Calculated properties

HSE predicts that Cd on Si's site in zinc-blende SiGe (F-43m) (an ordered alloy, charge 0, spin 1, about C3v symmetry, nucleus: Cd with 4 Ge at 2.50 to 2.60 Å, part of the defect, 2.6 Å from the atom with the most spin) (remark: the ground state is unsure; probably depends on the cell's size; the isotropic part lacks core polarization) has a principal component of the ¹¹¹Cd A tensor smallest in absolute value of 95.0 MHz, an intermediate-magnitude principal value of the ¹¹¹Cd hyperfine tensor of 95.0 MHz and a principal component of the ¹¹¹Cd A tensor largest in absolute value of 184 MHz.
HSE gives Cd on Ga's site next to Zn on Ga's site in zinc-blende GaP (F-43m) (charge -1, spin 1/2, about Cs symmetry, nucleus: Cd with 4 P at 2.48 to 2.55 Å, part of the defect, 2.55 Å from the atom with the most spin) (remark: the isotropic part lacks core polarization) a principal component of the ¹¹¹Cd A tensor smallest in absolute value of 78.8 MHz, an intermediate-magnitude principal value of the ¹¹¹Cd hyperfine tensor of 178 MHz and a principal component of the ¹¹¹Cd A tensor largest in absolute value of 187 MHz.